Calculated properties

r²SCAN run on C3Nb2Ta4 (P3m1, No. 156), neutral Ta on the Nb site (site 1 of 2), 36-atom cell finished: mean outward shift of the defect site's first shell of neighbours = -0.011 Å, largest shift of a host atom = 0.011 Å
r²SCAN run on Co2Ni2Pd, (10-11) film, about 9 Å thick (on the ordered crystal's own axes), with Cu for the outermost Pd finished: density of states within about 0.2 eV of the Fermi level = 1.010 states/eV per atom, spin polarisation near the Fermi level = -70.22 %, largest spin moment on one atom = 2.023 μB
PET-OMat-S (machine-learned potential) run on CuGa4 (P3121, No. 152) finished: bulk modulus = 57 GPa
r²SCAN run on CdMg2Se5Zn2 (P1, No. 1), neutral Mg-site vacancy (site 2 of 2), 30-atom cell finished: net spin moment of the cell = 1.966 μB, largest spin moment on one atom = 0.341 μB
WC run on AuIn2Pd2(100) surface (P4/mbm, No. 127), 3.7 Å film (remark: doubtful: it includes the strain energy of another functional's geometry) finished: surface energy = 1.38 J/m2
OFR2 run on Lu4ZrTi3O14 (R-3m) finished: hole mass (harmonic mean over directions) = 1.358 m_e
LDA run on Al3Ga4N7 (Cm, No. 8), Mn on the Al site (site 2 of 3), 11.1% Mn finished: net spin moment of the cell = 4 μB, largest spin moment on one atom = 3.694 μB
AM05 run on LaNiRhSbSn (P4/nmm, No. 129), neutral Rh on the Sb site, 30-atom cell, from the pure elements (remark: doubtful: it includes the strain energy of another functional's geometry) finished: defect formation energy = 2.79 eV
PBEsol run on Sr2LaF8 (Immm) (remark: without LO-TO splitting) finished: top optical phonon = 379 cm-1
mTASK run on AgTi2Zr3(110) surface (P4/mmm, No. 123), 8.7 Å film finished: density of states within about 0.2 eV of the Fermi level = 1.122 states/eV per atom
HSE06 run on Al2GaIn3Sb6 (P2, No. 3) finished: theoretical widest gap near the Fermi level = 0.867 eV, theoretical gap between filled and empty levels = 0.867 eV
PET-OMat-S (machine-learned potential) run on AcBi2KLi2 (P-3m1, No. 164) finished: shear modulus (Hill average) = 16.78 GPa, Young's modulus (Hill average) = 39.13 GPa, elastic constant C11 = 56.05 GPa, elastic constant C12 = 5.37 GPa, elastic constant C13 = 10.16 GPa, elastic constant C33 = 23.46 GPa